Hg3TaClF5 (No. 8) was studied in r2SCAN+rVV10, for the best-conducting or the mean polarisation, where its E_pl of the lowest plasmon mode (best-conducting or average polarization) equals 3.96 eV.